PBEsol ΔSCF on r2SCAN+rVV10 geometries gives a surface W atom (bonded to 10 W, and to Cl of the adsorbate; level with the adsorbate-free surface's top heavy atom; one of 3 alike) beside adsorbed atomic Cl on uncovered (110) face of tungsten (adsorbate coverage of 0.88 per nm²) (remark: its lab check passed, but had no case like this) a core-level W 4f7/2 binding energy (from the Fermi level, calibrated to one measured line) of 31.27 eV and a core-level W 4f7/2 binding-energy shift (relative to the substrate's own line) of -0.12 eV.